Simulation summary

## rhombohedral Ni4SrO8(0001) (R-3m)
band alignment (HSE06, as a correction to r2SCAN+U) results
remark: about 1.3 eV more on a face of like energy
lower of the electron and hole barriers from GaAs (HSE06, most stable facet): -2.06 eV

## Ir2NbAl (P4/mmm), temperature: 1600
PET-MAD, by classical dynamics at 300 K results
linear thermal expansion coefficient at 300 K from molecular dynamics with a universal interatomic potential: 7.7 ×10⁻⁶ K⁻¹

## orthorhombic Zr4BN2 (Cmcm)
DFT-r2SCAN results
volumetric mass density: 6.72 g cm⁻³
decomposition energy (negative if stable): 56 meV atom⁻¹
energy of cohesion: 6.85 eV/atom
density of states at the Fermi level: 0.31 per eV per atom

## orthorhombic Cd2GeP4 (Pnma)
DFT-r2SCAN results
volumetric mass density: 4.56 g cm⁻³
decomposition energy (negative if stable): 31 meV atom⁻¹
energy of cohesion: 2.95 eV/atom

## monoclinic La2C3N6 (C2/c)
DD-r2SCANH with spin-orbit coupling results
computed bandgap: 4.8 eV

## hexagonal GaHf2C (P6_3/mmc), point defect Co_i
DFT-r2SCAN results
ΔV_rel(Co_i): 5.4 Å³
Δμ_tot of the cell upon incorporation of a single Co atom: 1.56 Bohr magnetons

## AcAlO3 (Pm-3m), face: (1 0 0)
a search for surface states (r2SCAN) results
computed E_g(surface): 2.75 eV

## Sn5O6 (P21/c)
r2SCAN+rVV10 results
total magnetic moment per atom: 0.0 μB/atom